DFT results

TM run on delafossite PdCoO₂ in R3̄m finished: DOS within ~0.4 eV of EF = 0.215 states/eV per atom